Simulation summary

1. monoclinic Pb₃ZrHf₂O₉ in Cm: r2SCAN average distance from the Hf site to its first coordination shell 2.078 angstrom
2. monoclinic Hf₇Mn₂ in C2/m: r2SCAN average distance from the Hf site to its first coordination shell 3.098 angstrom